PBEsol on r2SCAN+rVV10 geometries run on shorted PbZr₀.₅Ti₀.₅O₃ FeCAP (P4mm phase, (001) orientation) with MoO₂-terminated SrMoO₃(001) on both sides, 17 cation planes thick, ending in PbO, ordered alloy, cubic perovskite SrMoO3 strained to fit the film, abrupt single-domain model (remark: the same calculation in r2SCAN+rVV10 missed its lab check; sensitive to spin; carriers spilled into the film in r2SCAN+rVV10, so barriers and fields reflect a pinned band edge, not the interface; includes any change in the interface's bonding) finished: change in electron barrier height on polarisation reversal (pointing away from the electrode minus towards it) = 1.03 eV
r2SCAN+rVV10 run on w-AlN(0001) capacitor (Mo(110) electrodes, shorted, V = 0), 12 cation layers, mismatch taken up by straining the bcc Mo, abrupt interfaces, no domain walls (remark: this method missed its lab check; includes any change in the interface's bonding) finished: change in electron barrier height on polarisation reversal (pointing away from the electrode minus towards it) = -0.65 eV, n-type Schottky barrier shift for P away from the electrode relative to P toward it, rescaled to a thick ferroelectric layer = -0.64 eV, λ_eff = -0.021 Å
PBEsol on r2SCAN+rVV10 geometries run on a shorted capacitor of tetragonal (P4mm) BaTiO3 (001) between RuO2-ended SrRuO3(001) electrodes, 17 cation planes thick, ending in BaO, cubic perovskite SrRuO3 strained to fit the film, abrupt single-domain model, with Sr in place of all the outermost cations at its top interface, at the top electrode (remark: the same calculation in r2SCAN+rVV10 missed its lab check; sensitive to spin; a band edge may be pinned at the Fermi level; includes any change in the interface's bonding) finished: change in electron barrier height on polarisation reversal (pointing away from the electrode minus towards it) = 0.72 eV
PBEsol with a finer k-mesh on r2SCAN+rVV10 geometries run on capacitor stack at 0 V (film: wurtzite AlN (0001), both electrodes: B-terminated TiB₂ (0001)), 8 cation layers thick, AlB₂-type TiB₂ strained to match the film, abrupt interfaces, single domain (remark: the same calculation in r2SCAN+rVV10 missed its lab check; includes any change in the interface's bonding) finished: change in electron barrier height on polarisation reversal (pointing away from the electrode minus towards it) = -1.22 eV
LDA on r2SCAN+rVV10 geometries run on a shorted capacitor of polar (Pca21) Hf0.5Zr0.5O2 (001) between Ru(0001) electrodes, 8 cation planes thick, ordered alloy, hcp Ru strained to fit the film, abrupt single-domain model, polarization counted from cubic fluorite (remark: the same calculation in r2SCAN+rVV10 missed its lab check; the electrode is strained by up to 5.9%; includes any change in the interface's bonding) finished: change in electron barrier height on polarisation reversal (pointing away from the electrode minus towards it) = -0.18 eV
PBEsol on r2SCAN+rVV10 geometries run on t-PbTiO₃(001) (space group P4mm) between Ir-terminated IrAl(001) electrodes in short circuit, tFE = 17 cation layers, PbO-terminated, IrAl (CsCl type) strained to the FE lattice, sharp interfaces, single domain (remark: the same calculation in r2SCAN+rVV10 missed its lab check; the electrode is strained by up to 8.3%; sensitive to the k-mesh; includes any change in the interface's bonding) finished: change in electron barrier height on polarisation reversal (pointing away from the electrode minus towards it) = 0.04 eV
PBEsol with a finer k-mesh on r2SCAN+rVV10 geometries run on a shorted capacitor of tetragonal (P4mm) KNbO3 (001) between Ir(001) electrodes, 17 cation planes thick, ending in KO, fcc Ir strained to fit the film, abrupt single-domain model (remark: the same calculation in r2SCAN+rVV10 missed its lab check; carriers spilled into the film in r2SCAN+rVV10, so barriers and fields reflect a pinned band edge, not the interface; includes any change in the interface's bonding) finished: change in electron barrier height on polarisation reversal (pointing away from the electrode minus towards it) = 0.40 eV
PBEsol on r2SCAN+rVV10 geometries run on a shorted capacitor of wurtzite ZnO (0001) between Au(111) electrodes, 8 cation planes thick, fcc Au strained to fit the film, abrupt single-domain model (remark: the same calculation in r2SCAN+rVV10 missed its lab check; an electrode reconstructed; carriers spilled into the film in r2SCAN+rVV10, so barriers and fields reflect a pinned band edge, not the interface; includes any change in the interface's bonding) finished: change in electron barrier height on polarisation reversal (pointing away from the electrode minus towards it) = 0.45 eV
r2SCAN+rVV10 run on short-circuited Hf(0001)/wurtzite AlN(0001)/Hf(0001) capacitor, 8 cation planes thick, hcp Hf strained to fit the film, single domain (remark: this method missed its lab check; an interface reacted; includes any change in the interface's bonding) finished: change in electron barrier height on polarisation reversal (pointing away from the electrode minus towards it) = -0.41 eV, n-type Schottky barrier shift for P away from the electrode relative to P toward it, rescaled to a thick ferroelectric layer = -0.41 eV, λ_eff = -0.013 Å
PBEsol on r2SCAN+rVV10 geometries run on metal-ferroelectric-metal stack of (001)-oriented P4mm PbTiO₃ and Pt(001) electrodes at zero bias, 17 cation planes thick, ending in TiO2, fcc Pt strained to fit the film, abrupt single-domain model, with Hf in place of all the outermost cations at its top interface, at the top electrode (remark: the same calculation in r2SCAN+rVV10 missed its lab check; a band edge may be pinned at the Fermi level; includes any change in the interface's bonding) finished: change in electron barrier height on polarisation reversal (pointing away from the electrode minus towards it) = -1.01 eV
TASK on r2SCAN+rVV10 geometries run on short-circuited TiN(111)/Al₀.₆₇Sc₀.₃₃N(0001)/TiN(111) capacitor with a wurtzite film and Ti-terminated electrodes, 8 cation planes thick, ordered alloy with zigzag chains of the rarer cation, at +1% biaxial strain, rock-salt TiN strained to fit the film, abrupt single-domain model (remark: the same calculation in r2SCAN+rVV10 missed its lab check; includes any change in the interface's bonding) finished: change in electron barrier height on polarisation reversal (pointing away from the electrode minus towards it) = -1.14 eV
RPBE on r2SCAN+rVV10 geometries run on shorted KNbO₃ FeCAP (P4mm phase, (001) orientation) with IrO₂-terminated SrIrO₃(001) on both sides, film: 17 cation layers, termination: KO, electrodes: SrIrO₃ (cubic perovskite) strained to the film, model: abrupt single-domain (remark: the same calculation in r2SCAN+rVV10 missed its lab check; sensitive to spin; a band edge may be pinned at the Fermi level; includes any change in the interface's bonding) finished: change in electron barrier height on polarisation reversal (pointing away from the electrode minus towards it) = 0.85 eV